Simulation summary

[DFT (PBE)] ZrNbN2 (P4/mmm): electronic DOS in a window of about ±0.2 eV centered on the Fermi energy = 0.425 states/eV per atom, average Fermi velocity = 8.768 10⁵ m/s
[DFT (PBE)] ordered Ge0.5Si0.5O2 (I-4), uniaxial strain ∥ [100]: -2%: average volume per atom = 15.6 Å^3/atom
[HSE06@PBE] InAlO3 (R3c), uniaxial strain ∥ [1-100]: +1.5%: theoretical min. direct gap = 3.965 eV
[DFT (LDA)] Ga7As3Sb4 (Cm) (remark: doubtful: it includes the strain energy of another functional's geometry): heat of formation = -0.19 eV/atom